With RPBE, we obtain for diffusion of the pair of substitutional Ni and a vacancy on Si sites along the (131) twin boundary in C54 TiSi2 (with a the shortest axis and c the longest) (remark: not checked against measurements) a segregation energy from the same defect in bulk TiSi2 (negative if bound) of -1.81 eV.